transition-state theory on r2SCAN+rVV10 predicts that HfCl4 adsorbed on a full inhibitor layer of butyltrihydroxysilane (bound by Si(nBu)(OH)3 + OH* → SiC4H11O3* + H2O; 4.2 per nm²) on a-HfO2 with an OH site density of 6.7 sites/nm² (1.19 nm² surface unit cell) (remark: not checked against measurements; one patch of a glass that a learned potential made; the reference layer relaxed to a lower form; with estimated vibrations) has an activation energy of non-dissociative desorption at 250 °C (Arrhenius) of 0.46 eV, a log10 of the pre-exponential for desorption of the adsorbed molecule without reaction, in s⁻¹, at 250 °C of 16.5, a 150 °C rate constant for desorption as the intact molecule, as log10(k/s⁻¹) of 11.0, a 250 °C rate constant for desorption as the intact molecule, as log10(k/s⁻¹) of 12.1 and a 350 °C rate constant for desorption as the intact molecule, as log10(k/s⁻¹) of 12.8.